First-principles data

crystal & symmetry & theory & result \\
\hline
orthorhombic Sr$_3$In$_4$Pb & Cmcm & r2SCAN & abs. cross section per particle volume (small sphere in water, 400–700 nm) 12 μm²/μm³; abs. cross section per particle volume (small sphere in water, 700–1350 nm) 3.6 μm²/μm³ \\
Ni15Cu4Zn & P4/mmm & r2SCAN & density of states at the Fermi level 0.80 per eV per atom \\
CeScCl5 & P21/m & r²SCAN+U & energy above hull (E$_{hull}$) 57 meV/atom; calculated density 3.48 g/cm3 \\
Sc5Cu2Sb & I4/mcm & r2SCAN & interband contribution to ε$_2$ at 3 eV 9.0; interband contribution to ε$_2$ at 5 eV 7.0 \\
tetragonal Rh$_{17}$Ge$_{22}$ & I-42d & r2SCAN & density of states at the Fermi level 0.39 per eV per atom \\
tetragonal Ca$_2$CoRu$_3$B$_4$ & P-4m2 & r2SCAN & CIE L* 66; CIE a* 4; CIELAB b* 2; CIELAB chroma 4 \\
hexagonal Ti$_4$GeC$_2$Bi & P-6m2 & r2SCAN & position of the reflectivity dip 440 nm; reflectivity at the dip wavelength 43 % \\
monoclinic Sr$_2$Pd$_3$Si$_2$ & C2/m & r2SCAN & second-order elastic constant C$_{11}$ 117 GPa; second-order elastic constant C$_{12}$ 44.9 GPa; second-order elastic constant C$_{13}$ 35.0 GPa; second-order elastic constant C$_{22}$ 128 GPa; second-order elastic constant C$_{23}$ 46.0 GPa; second-order elastic constant C$_{33}$ 135 GPa \\